Calculated properties

Task: estimate the PBE0-D3(BJ)/SMD//B3LYP-D4 result for the aqueous cleavage of the Si-O bond of Si-OH at a corner of the cube Si8O12, whose other corners bear H (a cluster model of SiO2) by water (helped by H3PO4) (plus 3 explicit H2O, etchant conc. 1 M, proceeding associatively) (remark: this method missed its lab check; a structure keeps a stray imaginary mode).
Answer: free energy ΔG of the reaction intermediate referenced to infinitely separated reactants (adduct, 25 °C) 63.4 kJ/mol

Task: estimate the RPBE on PBEsol geometries result for P substituting for Ta at a ⟨100⟩ edge dislocation in tantalum metal (Im$\bar{3}$m) (b = ⟨100⟩, ξ ∥ ⟨011⟩, (011) glide plane, defect repeated periodically every 9.3 Å along the line) (remark: the same calculation in r2SCAN missed its lab check).
Answer: E$_b$ to the dislocation, positive if attractive 2.88 eV

Q: What does HSE06 on r2SCAN+rVV10 geometries give for planar-constrained hexagonal h-AlN with 16.7% of the cations replaced by Ca and 16.7% by Si (ε$_{xx}$ = ε$_{yy}$ = -1% referred to the wurtzite phase's (0001) plane, one SQS realization, Al$_{32}$Ca$_8$Si$_8$N$_{48}$) (remark: not checked against measurements)?
A: The energy of the highest occupied state measured from the wurtzite film's, with the anions as the common reference is -0.08 eV and the conduction-band edge referenced to that of the wurtzite film, with anion-site alignment is -0.76 eV.

Task: estimate the HSE06 on r2SCAN geometries result for a hydroxyl's O at an O vacancy holding two H (charge +2) in amorphous multicomponent oxide with In, Ga and Zn cations in a mole ratio of 1:1:2 (remark: such values missed their lab check; a learned potential made the glass; some sites include a lasting rearrangement of the glass).
Answer: ¹⁷O NMR quadrupolar coupling magnitude abs(C_Q), averaged over 8 sites 5.59 MHz, smallest magnitude of C_Q = e²qQ/h for ¹⁷O among 8 sites 4.08 MHz, maximum magnitude of the ¹⁷O quadrupolar coupling constant C_Q over 8 sites 6.86 MHz and standard deviation (1σ) of the magnitude of the ¹⁷O quadrupolar coupling constant C_Q over 8 sites 1.03 MHz

Task: estimate the r2SCAN result for an ordered alloy with N on 1 of 16 Si sites in Si (Fd-3m) (neutral Si15N cell of symmetry R3m, in shear on (111) along [11-2], other stresses relaxed) (remark: the structure may change to another form before the highest stress; the cell distorts with no load, and only one orientation of that was followed).
Answer: volume strain ε$_V$ under 16.6% applied shear strain -1.8 %, volume strain ε$_V$ under 20.1% applied shear strain -2.1 %, volume strain ε$_V$ under 23.6% applied shear strain -2.6 %, volume strain ε$_V$ under 27.1% applied shear strain -3.1 %, volume strain ε$_V$ under 30.6% applied shear strain -3.7 % and volume strain ε$_V$ under 34.1% applied shear strain -4.4 %

Task: estimate the r2SCAN result for an O atom (bonded to 3 In and 1 Zn; 3.87 Å from the defect) at interstitial H (charge -1; as a hydroxyl; nearest metals In at 2.4 Å, In at 2.7 Å, In at 2.7 Å, In at 2.8 Å and Zn at 2.8 Å) in amorphous In-Zn oxide (In:Zn = 2:1) (remark: not checked against measurements; a learned potential made the glass; the structure isn't a minimum in HSE06; it may ionize in a larger cell; metals trap two of the electrons, and in HSE06 such forms are almost never as stable as charge +1; without the cell's charged background, about 0.2 eV higher per unit of positive charge; with the core hole its sign may differ).
Answer: initial-state O 1s core-level binding energy shift relative to the O average in the defect-free film 0.38 eV and O 1s BE shift (initial state only, same atom, defective minus pristine) 0.03 eV

Task: estimate the r2SCAN+rVV10//rev-vdW-DF2 result for CH$_3$CHI on Ru(0001) precovered with C10H14 (p-cymene) at 0.6 per nm² (1.59 nm² cell, cymene: p-cymene) (remark: the same calculation in rev-vdW-DF2 missed its lab check on clean surfaces; the clean surface's cell may differ in width).
Answer: coverage-induced change in adsorption energy from the clean surface (positive if weaker) 0.11 eV

Task: estimate the r2SCAN result for vacancy-mediated migration of nickel in vanadium mononitride (P$\bar{6}$m2) (on the V sublattice, in a pair with one V vacancy).
Answer: Bader charge on Ni in the most stable configuration 0.70 e, magnetic moment of the nickel atom in the minimum-energy configuration 0 μ_B, defect relaxation volume in the ground state -0.6 Å³ and shortest Ni–N interatomic distance in the most stable configuration 1.89 Å

Task: estimate the DD-PBE0 on HSE06 geometries result for B$_{Ga}$–In$_{Ga}$ in wurtzite gallium(III) nitride (charge +1, spin 1/2, about C1 symmetry, nucleus: N with 4 Ga at 1.95 Å, 2.98 Å from the atom with the most spin).
Answer: a$_{iso}$(¹⁴N) 3.90 MHz, ¹⁴N anisotropic hyperfine constant b (A∥ = a + 2b) 2.67 MHz, ¹⁴N NQCC 0.23 MHz and Voronoi spin population of the atom 0.046 electrons

Q: What does r2SCAN+rVV10 give for a single B adatom on bare CoSi2(111), ending in a Si-Co-Si trilayer (remark: not checked against measurements; it lies within the top layers, so is no ordinary adatom)?
A: The adatom adsorption energy E$_{ads}$ (gas-phase atom as zero, negative if bound) is -6.093 eV.

Q: What does HSE06 give for Sc on Mg's site in Mg3CdTe4 (P-43m) (an ordered alloy) (remark: this method missed its lab check on levels)?
A: The zero-phonon line (ZPL) for hole capture at q = 0 is 2.15 eV, the lattice reorganization energy λ (h⁺ capture, initial q = 0) is 0.26 eV, the mean energy of the phonons coupled to hole capture by a centre of charge 0 is 23 meV, the lower-bound Huang-Rhys factor for capture of a hole by the defect with charge 0 is 11.4, the classical activation barrier to radiationless hole capture at a centre of charge 0 is 3.46 eV and the PL band maximum ħω_max for radiative capture of a VBM hole in charge state 0 is 1.89 eV.

Q: What does PBEsol + non-self-consistent spin-orbit coupling on rescaled r2SCAN geometries give for an unsupported (100) film with a thickness of 3.15 nm, made of platinum dialuminide (Fm$\bar{3}$m) (21 atomic layers, Al-terminated on both sides, T = 300 K, transport along [001]) (remark: not checked against measurements)?
A: The ballistic conductance normalised to width is 26.5 G₀/nm, the ballistic conductance per unit area is 0.653 ×10¹⁵ S/m², the ballistic conductance per unit area normalised by its bulk value is 0.751 and the conductivity normalised by its bulk value at the same constant τ is 0.615.